DFT results

According to r²SCAN, RuB (P-6m2) (no spin) has a V/N of 10 Å³/atom.
According to r²SCAN, HfMnB4 (Pbam, #55) has a V/N of 9 Å³/atom.
At the r²SCAN level, NiNb2N4 (C2/m, #12) shows a V/N of 13 Å³/atom.
At the r²SCAN level, ScZr3N5 (Cmcm, #63) (spin-restricted) shows a V/N of 12 Å³/atom.
According to r²SCAN, Sc2BeC2 (I4/mmm, #139) has a V/N of 13 Å³/atom.
At the r²SCAN level, LiCa6NiMn2O12 (R32) shows a V/N of 11 Å³/atom.
At the r2SCAN+rVV10 level, NbVS3 (P-1, #2) shows a V/N of 17 Å³/atom.
At the r2SCAN+rVV10 level, La2Yb2Te5 (I4/mmm, #139) shows a V/N of 35 Å³/atom.
At the r²SCAN level, CaZnS2 (P3m1, #156) shows a V/N of 22 Å³/atom.
At the r²SCAN level, SrNi2N2 (I41/amd, #141) shows a V/N of 15 Å³/atom.
According to r2SCAN+rVV10, MgZrAs2Se6 (Pm, #6) has a V/N of 24 Å³/atom.
At the r2SCAN+rVV10 level, NbCuAu3As3 (C2/m, #12) shows a V/N of 18 Å³/atom.
At the r2SCAN+rVV10 level, Sn3As4 (I-42m, #121) (spin-restricted) shows a V/N of 28 Å³/atom.
At the r²SCAN level, CuZr2MoN4 (P1, #1) shows a V/N of 12 Å³/atom.
At the r²SCAN level, BaVSe4 (P31c, #159) shows a V/N of 26 Å³/atom.
At the r2SCAN+rVV10 level, ZnGa2SiS6 (C2, #5) shows a V/N of 21 Å³/atom.